{"compound": "HfV8Mo3", "space_group": "No. 156", "system": "neutral Mo monovacancy (next to 4 Mo and 12 V), pure-element reservoirs, 36-atom supercell", "method": "GGA-PBEsol", "formation energy E_f [eV]": 5.33}